Computed values

Within r²SCAN, Ag segregated at the Σ5 (210)[001] symmetric tilt grain boundary in bcc W (substituting on the most open W site, one solute atom per 0.90 nm²) (remark: this method missed its lab check) is found to have an impurity segregation energy with respect to the substitutional position in bulk W (negative = attractive) of -1.49 eV.